DFT results

Q: What does r²SCAN give for Ti2ZrHf3Ge3 (space group Amm2)?
A: The computed band gap is 0.00 eV.